[harmonic transition-state theory on optB88-vdW//rev-vdW-DF2] reaction Ru(dmpd)* + O* → Ru* + CH3C(CH2)CHC(CH3)CH2O* on Ru(0001), dmpd: 2,4-dimethylpentadienyl (remark: the same calculation in rev-vdW-DF2 missed its lab check on barriers; the saddle is only one stage's, and another may be higher; DFT didn't follow the whole path; the saddle is mainly another motion than the bond's breaking): log10 of the site-normalized forward rate constant in s⁻¹ at unit coverages, 200 °C = -13.1, log10 of the site-normalized forward rate constant in s⁻¹ at unit coverages, 300 °C = -8.7, log10 of the site-normalized forward rate constant in s⁻¹ at unit coverages, 400 °C = -5.6, log10 of the backward rate constant in site⁻¹ s⁻¹ at 300 °C and unit coverages = -0.2
[harmonic transition-state theory on rev-vdW-DF2] reaction Ti(CH3)(Cp)* → Ti(Cp)* + CH3* on Si-terminated C54-TiSi2(111) (remark: this method missed its lab check on barriers): log10 k_fwd (s⁻¹) at 200 °C = 11.6, log10 k_fwd (s⁻¹) at 300 °C = 11.8, log10 k_fwd (s⁻¹) at 400 °C = 12.0, log10 of the backward rate constant in site⁻¹ s⁻¹ at 300 °C and unit coverages = 1.5
[harmonic transition-state theory on r2SCAN+rVV10//rev-vdW-DF2] the reaction RhCl3* + B* → RhCl2* + BCl* on Rh(111) (remark: the same calculation in rev-vdW-DF2 missed its lab check on barriers; the slab's lower magnetic state isn't used): log10 of the site-normalized forward rate constant in s⁻¹ at unit coverages, 200 °C = 7.3, log10 of the site-normalized forward rate constant in s⁻¹ at unit coverages, 300 °C = 8.2, log10 of the site-normalized forward rate constant in s⁻¹ at unit coverages, 400 °C = 8.8, log10 of the backward rate constant in site⁻¹ s⁻¹ at 300 °C and unit coverages = 4.3
[harmonic transition-state theory on rev-vdW-DF2] acetylacetonate release AlH(acac)* → AlH* + acac* on copper (111), acac: acetylacetonate (remark: this method missed its lab check on barriers): log10 k_fwd (s⁻¹) at 200 °C = -8.4, log10 k_fwd (s⁻¹) at 300 °C = -4.6, log10 k_fwd (s⁻¹) at 400 °C = -1.9, log10 of the backward rate constant in site⁻¹ s⁻¹ at 300 °C and unit coverages = 12.1
[harmonic transition-state theory on optB88-vdW//rev-vdW-DF2] CHCHC_ads → CCHC_ads + H_ads on aluminum-terminated Al3Ta(110) (remark: the same calculation in rev-vdW-DF2 missed its lab check on barriers; a much lower path may exist): log10 k_fwd (s⁻¹) at 200 °C = -0.3, log10 k_fwd (s⁻¹) at 300 °C = 2.1, log10 k_fwd (s⁻¹) at 400 °C = 3.7, log10 of the backward rate constant in site⁻¹ s⁻¹ at 300 °C and unit coverages = 6.6
[harmonic transition-state theory on optB88-vdW//rev-vdW-DF2] TiHNF* decomposition to TiHF* + N* on the mixed N–Ti termination of TiN(100) (remark: the same calculation in rev-vdW-DF2 missed its lab check on barriers): log10 k_fwd (s⁻¹) at 200 °C = -19.2, log10 k_fwd (s⁻¹) at 300 °C = -13.6, log10 k_fwd (s⁻¹) at 400 °C = -9.6, log10 of the backward rate constant in site⁻¹ s⁻¹ at 300 °C and unit coverages = 11.3
[harmonic transition-state theory on RPBE//rev-vdW-DF2] the reaction Co(CH2CHCH2)(CO)3* + O* → Co(CH2CHCH)(CO)3* + OH* on Co(0001): log10 of the site-normalized forward rate constant in s⁻¹ at unit coverages, 200 °C = 2.5, log10 of the site-normalized forward rate constant in s⁻¹ at unit coverages, 300 °C = 4.4, log10 of the site-normalized forward rate constant in s⁻¹ at unit coverages, 400 °C = 5.7, log10 of the backward rate constant in site⁻¹ s⁻¹ at 300 °C and unit coverages = 3.9
[harmonic transition-state theory on optB88-vdW//rev-vdW-DF2] decomposition of surface-bound AlH(CH3)F to surface-bound AlHF and CH3 on aluminum-terminated RuAl(100) (remark: the same calculation in rev-vdW-DF2 missed its lab check on barriers): log10 k_fwd (s⁻¹) at 200 °C = -1.0, log10 k_fwd (s⁻¹) at 300 °C = 1.4, log10 k_fwd (s⁻¹) at 400 °C = 3.1, log10 of the backward rate constant in site⁻¹ s⁻¹ at 300 °C and unit coverages = 5.8, base-10 logarithm of the reactive sticking coefficient at 300 °C = 0.0
[harmonic transition-state theory on RPBE//rev-vdW-DF2] elementary step *H2 + *Cl → *HCl + *H on the Si-terminated (011) surface of IrSi (lattice parameters b < a < c): log10 of the site-normalized forward rate constant in s⁻¹ at unit coverages, 200 °C = -0.8, log10 of the site-normalized forward rate constant in s⁻¹ at unit coverages, 300 °C = 1.0, log10 of the site-normalized forward rate constant in s⁻¹ at unit coverages, 400 °C = 2.2, log10 of the backward rate constant in site⁻¹ s⁻¹ at 300 °C and unit coverages = 10.2
[harmonic transition-state theory on RPBE//rev-vdW-DF2] reaction chain-C6* → CCCCC* + C* on Al/Ni-terminated NiAl(110), chain-C6: a chain of bare carbon atoms: log10 k_fwd (s⁻¹) at 200 °C = -5.0, log10 k_fwd (s⁻¹) at 300 °C = -2.1, log10 k_fwd (s⁻¹) at 400 °C = 0.0, log10 of the backward rate constant in site⁻¹ s⁻¹ at 300 °C and unit coverages = 1.1
[harmonic transition-state theory on r2SCAN+rVV10//rev-vdW-DF2] the reaction Ta(NH2)Cl3* → Ta(NH2)Cl2* + Cl* on N-terminated ε-TaN(10-11) (remark: the same calculation in rev-vdW-DF2 missed its lab check on barriers; no saddle was found on the path): log10 k_fwd (s⁻¹) at 200 °C = 13.0, log10 k_fwd (s⁻¹) at 300 °C = 13.1, log10 k_fwd (s⁻¹) at 400 °C = 13.1, log10 of the backward rate constant in site⁻¹ s⁻¹ at 300 °C and unit coverages = 7.0
[harmonic transition-state theory on rev-vdW-DF2] conversion of the ring species cyclo[CH2CH2CH2CH2CH]* to cyclo[CH2CH2CH2CHCH]* with release of H* onto W(110) (remark: this method missed its lab check on barriers): log10 k_fwd (s⁻¹) at 200 °C = 12.1, log10 k_fwd (s⁻¹) at 300 °C = 12.3, log10 k_fwd (s⁻¹) at 400 °C = 12.4, log10 of the backward rate constant in site⁻¹ s⁻¹ at 300 °C and unit coverages = 5.0
[harmonic transition-state theory on rev-vdW-DF2] CH3CCHC(CH2)O(a) → CH3CCHC(CH)O(a) + H(a) on the Mo(321) facet (remark: this method missed its lab check on barriers): log10 k_fwd (s⁻¹) at 200 °C = 6.6, log10 k_fwd (s⁻¹) at 300 °C = 7.7, log10 k_fwd (s⁻¹) at 400 °C = 8.5, log10 of the backward rate constant in site⁻¹ s⁻¹ at 300 °C and unit coverages = 3.0
[harmonic transition-state theory on rev-vdW-DF2] reaction SiClOC(CH3)(CHC(CH3)(O))* → acac* + SiCl* on Sc/Si-terminated ScSi(010) (axes c < a < b), acac: acetylacetonate (remark: this method missed its lab check on barriers; the program warned about an electronic state; the path may rise further; only an estimate, as no saddle converged; further bonds break past the saddle): log10 k_fwd (s⁻¹) at 200 °C = 12.4, log10 k_fwd (s⁻¹) at 300 °C = 12.4, log10 k_fwd (s⁻¹) at 400 °C = 12.4
[harmonic transition-state theory on RPBE//rev-vdW-DF2] reaction NH3* + I* → NH2* + HI* on the Al/Co-terminated CoAl(110) surface: log10 of the site-normalized forward rate constant in s⁻¹ at unit coverages, 200 °C = -8.3, log10 of the site-normalized forward rate constant in s⁻¹ at unit coverages, 300 °C = -4.7, log10 of the site-normalized forward rate constant in s⁻¹ at unit coverages, 400 °C = -2.2, log10 of the backward rate constant in site⁻¹ s⁻¹ at 300 °C and unit coverages = 10.9
[harmonic transition-state theory on RPBE//rev-vdW-DF2] AlH(CH3)F* → Al(CH3)F* + H* step on the Al-terminated γ-TiAl(110) slab: log10 k_fwd (s⁻¹) at 200 °C = 12.6, log10 k_fwd (s⁻¹) at 300 °C = 12.6, log10 k_fwd (s⁻¹) at 400 °C = 12.7, log10 of the backward rate constant in site⁻¹ s⁻¹ at 300 °C and unit coverages = 8.4, base-10 logarithm of the reactive sticking coefficient at 300 °C = 0.0
[harmonic transition-state theory on r2SCAN+rVV10//rev-vdW-DF2] the reaction Pt(CH3)2(CO)2* → Pt(CH2)(CH3)(CO)2* + H* on Si-terminated PtSi(011) (axes b < a < c) (remark: the same calculation in rev-vdW-DF2 missed its lab check on barriers; the barrier may be too low, as DFT didn't follow the whole path; it probably has a faster way to split): log10 k_fwd (s⁻¹) at 200 °C = 6.5, log10 k_fwd (s⁻¹) at 300 °C = 7.5, log10 k_fwd (s⁻¹) at 400 °C = 8.2, log10 of the backward rate constant in site⁻¹ s⁻¹ at 300 °C and unit coverages = -2.4, base-10 logarithm of the reactive sticking coefficient at 300 °C = 0.0
[harmonic transition-state theory on optB88-vdW//rev-vdW-DF2] reaction Ir(MeCp)* + O* → Ir(cyclo[C(CH2)CHCHCHCH])* + OH* on Ir(111) (remark: the same calculation in rev-vdW-DF2 missed its lab check on barriers; the barrier may be too low, as DFT didn't follow the whole path): log10 of the site-normalized forward rate constant in s⁻¹ at unit coverages, 200 °C = -0.6, log10 of the site-normalized forward rate constant in s⁻¹ at unit coverages, 300 °C = 1.7, log10 of the site-normalized forward rate constant in s⁻¹ at unit coverages, 400 °C = 3.3, log10 of the backward rate constant in site⁻¹ s⁻¹ at 300 °C and unit coverages = 6.2
[harmonic transition-state theory on RPBE//rev-vdW-DF2] H loss from adsorbed HCO to give CO* and H* on β-Mo2N(001) with Mo/N termination: log10 k_fwd (s⁻¹) at 200 °C = 10.5, log10 k_fwd (s⁻¹) at 300 °C = 11.0, log10 k_fwd (s⁻¹) at 400 °C = 11.4, log10 of the backward rate constant in site⁻¹ s⁻¹ at 300 °C and unit coverages = 7.1
[harmonic transition-state theory on rev-vdW-DF2] CH2CHCH_ads → CHCHCH_ads + H_ads on silicon-terminated CoSi2(111) (remark: this method missed its lab check on barriers): log10 k_fwd (s⁻¹) at 200 °C = 8.8, log10 k_fwd (s⁻¹) at 300 °C = 9.6, log10 k_fwd (s⁻¹) at 400 °C = 10.1, log10 of the backward rate constant in site⁻¹ s⁻¹ at 300 °C and unit coverages = 9.0
[harmonic transition-state theory on RPBE//rev-vdW-DF2] loss of one H atom from adsorbed Si3H8 to the Co/Si-terminated CoSi(100) surface, leaving SiH3SiHSiH3* and H* (remark: an adsorbate has partly split; it probably has a faster way to split; no saddle was found on the path): log10 k_fwd (s⁻¹) at 200 °C = 10.8, log10 k_fwd (s⁻¹) at 300 °C = 11.4, log10 k_fwd (s⁻¹) at 400 °C = 11.8
[harmonic transition-state theory on r2SCAN+rVV10//rev-vdW-DF2] elementary step Al(C2H5)Cl2* → AlCl2* + C2H5* on θ-CuAl2(001) with Al termination (remark: the same calculation in rev-vdW-DF2 missed its lab check on barriers): log10 k_fwd (s⁻¹) at 200 °C = 5.6, log10 k_fwd (s⁻¹) at 300 °C = 6.7, log10 k_fwd (s⁻¹) at 400 °C = 7.5, log10 of the backward rate constant in site⁻¹ s⁻¹ at 300 °C and unit coverages = 8.7, base-10 logarithm of the reactive sticking coefficient at 300 °C = 0.0
[harmonic transition-state theory on RPBE//rev-vdW-DF2] the reaction cyclo[C(CHCH2)CHCHCHCH]* → cyclo[C(CCH2)CHCHCHCH]* + H* on Al/Ir-terminated IrAl(110): log10 k_fwd (s⁻¹) at 200 °C = 2.6, log10 k_fwd (s⁻¹) at 300 °C = 4.5, log10 k_fwd (s⁻¹) at 400 °C = 5.8, log10 of the backward rate constant in site⁻¹ s⁻¹ at 300 °C and unit coverages = 7.0
[harmonic transition-state theory on RPBE//rev-vdW-DF2] reaction Ni(dmap)2* → Ni(CH3N(CH3)CH2C(CH3)O)(dmap)* + H* on Ni/Si-terminated NiSi(111), dmap: 1-dimethylamino-2-propoxide: log10 k_fwd (s⁻¹) at 200 °C = 7.4, log10 k_fwd (s⁻¹) at 300 °C = 8.5, log10 k_fwd (s⁻¹) at 400 °C = 9.4, log10 of the backward rate constant in site⁻¹ s⁻¹ at 300 °C and unit coverages = -2.8, base-10 logarithm of the reactive sticking coefficient at 300 °C = -6.9
[harmonic transition-state theory on r2SCAN+rVV10//rev-vdW-DF2] the reaction HCl* + O* → OH* + Cl* on Al/Sc-terminated Al3Sc(111) (remark: the same calculation in rev-vdW-DF2 missed its lab check on barriers): log10 of the site-normalized forward rate constant in s⁻¹ at unit coverages, 200 °C = 10.0, log10 of the site-normalized forward rate constant in s⁻¹ at unit coverages, 300 °C = 10.2, log10 of the site-normalized forward rate constant in s⁻¹ at unit coverages, 400 °C = 10.3, log10 of the backward rate constant in site⁻¹ s⁻¹ at 300 °C and unit coverages = 5.7
[harmonic transition-state theory on optB88-vdW//rev-vdW-DF2] CH2CC_ads → CHCC_ads + H_ads on silicon-terminated Mo5Si3(110) (remark: the same calculation in rev-vdW-DF2 missed its lab check on barriers): log10 k_fwd (s⁻¹) at 200 °C = 3.3, log10 k_fwd (s⁻¹) at 300 °C = 5.0, log10 k_fwd (s⁻¹) at 400 °C = 6.3, log10 of the backward rate constant in site⁻¹ s⁻¹ at 300 °C and unit coverages = 4.9
[harmonic transition-state theory on rev-vdW-DF2] Ti(CH3CH(CH2)CH3)I3* → TiI3* + CH3CH(CH2)CH3* on the Al-terminated Al3Ti(110) surface (remark: this method missed its lab check on barriers; the program warned about an electronic state): log10 k_fwd (s⁻¹) at 200 °C = 8.4, log10 k_fwd (s⁻¹) at 300 °C = 9.2, log10 k_fwd (s⁻¹) at 400 °C = 9.7, log10 of the backward rate constant in site⁻¹ s⁻¹ at 300 °C and unit coverages = 7.3
[harmonic transition-state theory on RPBE//rev-vdW-DF2] SiHI3_ads → SiI3_ads + H_ads on silicon-terminated Mo3Si(110) (remark: it probably has a faster way to split; only an estimate, as no saddle converged): log10 k_fwd (s⁻¹) at 200 °C = 3.4, log10 k_fwd (s⁻¹) at 300 °C = 5.1, log10 k_fwd (s⁻¹) at 400 °C = 6.3, log10 of the backward rate constant in site⁻¹ s⁻¹ at 300 °C and unit coverages = 2.5, base-10 logarithm of the reactive sticking coefficient at 300 °C = -6.4
[harmonic transition-state theory on rev-vdW-DF2] SiI2OCH3_ads → SiIOCH3_ads + I_ads on silicon-terminated TaSi2(10-12) (remark: this method missed its lab check on barriers): log10 k_fwd (s⁻¹) at 200 °C = 9.4, log10 k_fwd (s⁻¹) at 300 °C = 9.9, log10 k_fwd (s⁻¹) at 400 °C = 10.2
[harmonic transition-state theory on r2SCAN+rVV10//rev-vdW-DF2] CNH* dissociation to CN* and H* on Mo/Si-terminated t-MoSi2(110) (remark: the same calculation in rev-vdW-DF2 missed its lab check on barriers): log10 k_fwd (s⁻¹) at 200 °C = 1.7, log10 k_fwd (s⁻¹) at 300 °C = 3.8, log10 k_fwd (s⁻¹) at 400 °C = 5.3, log10 of the backward rate constant in site⁻¹ s⁻¹ at 300 °C and unit coverages = 4.9
[harmonic transition-state theory on optB88-vdW//rev-vdW-DF2] surface step SiH2Cl2(ads) → SiH2Cl(ads) + Cl(ads) on CsCl-structured RuSi(110) with mixed Ru/Si termination (remark: the same calculation in rev-vdW-DF2 missed its lab check on barriers; it probably has a faster way to split): log10 k_fwd (s⁻¹) at 200 °C = 3.6, log10 k_fwd (s⁻¹) at 300 °C = 5.2, log10 k_fwd (s⁻¹) at 400 °C = 6.3, log10 of the backward rate constant in site⁻¹ s⁻¹ at 300 °C and unit coverages = 6.9, base-10 logarithm of the reactive sticking coefficient at 300 °C = 0.0